When Ba2OsBiO6 (space group R-3) (+1.5% uniaxial strain along [1-100]) is calculated with HSE06 (remark: not the ground state), the calculated band gap is 2.1 eV. When W₂Ru₃Al (space group P4/mmm, no. 123) (on the lattice of Ti2Ru3Al) is calculated with optB88-vdW, the calculated band gap is 0.0 eV. As measured, unstrained Cu3AsSe4 (I-42m) has a band gap of 0.88 eV (298 K). When Cu₃AsSe₄ (space group I-42m, no. 121) (+4.5% shear strain between [110] and [001]) is calculated with r2SCAN, the calculated band gap is 0.0 eV. When OsGe (space group P2₁3, no. 198) is calculated with HSE06, the calculated band gap is 0.9 eV. When unstrained WC (P-6m2) is measured, the band gap is 0 eV (a metal, no gap). We ran HSE06 on δ-tungsten monocarbide (+3% biaxial strain in the (11-20) plane) and found that its calculated band gap is 0.0 eV. We ran MS-B86bl on ZrCoNiZn (space group F-43m) and found that its calculated band gap is 0.0 eV. When unstrained HfSe2 (P-3m1) is measured, the band gap is 1.1 eV. When 1T-hafnium(IV) selenide (space group P-3m1, no. 164) (+1.6% uniaxial strain along [1-100]) is calculated with HSE06+D3, the calculated band gap is 1.2 eV. When Li₂BaCaAs₂ (space group P-3m1, no. 164) is calculated with optB88-vdW, the calculated band gap is 0.7 eV.